- 4H-SiC in P6₃mc, hexagonal, phosphorus atom occupying a carbon lattice site neighboring a phosphorus atom occupying a silicon lattice site (P(C)–P(Si)), 4H polytype, charge 0, Cs symmetry: RPBE at r2SCAN's lattice mean separation of the defect's phosphorus atom from 3 neighbouring carbon atoms 1.819 Å
- bare Pd(111) facet, reaction ZnEt2 → ZnEt* + Et* (dissociative adsorption), 1.05 nm² cell: r2SCAN+rVV10 (remark: not checked against measurements; r2SCAN+rVV10's magnetism here may be an artefact) energy of reaction, from isolated reactants to product -2.45 eV, reaction energy at the most stable site found, from separated reactants to product -2.71 eV
- alpha-Al2O3 in R-3c, C on Al's site next to Mg on Al's site, charge +1, spin 1/2, about C1 symmetry, nucleus: Al with 6 O at 1.82 to 1.99 Å, 1.82 Å from the atom with the most spin: PBEsol on HSE06 geometries e²qQ/h of ²⁷Al -4.60 MHz, net unpaired spin inside the atomic Voronoi polyhedron -0.004 electrons
- gaseous FeO, name: iron monoxide: binary-encounter-Bethe (BEB) theory on G0W0 levels//ωB97X-D3(BJ) (remark: not checked against measurements) total electron ionization cross section at 10 eV 0.151 Å², total electron ionization cross section at 12 eV 0.646 Å², total electron ionization cross section at 15 eV 1.52 Å², total electron ionization cross section at 20 eV 2.75 Å², total electron ionization cross section at 30 eV 4.32 Å², total electron ionization cross section at 50 eV 5.74 Å²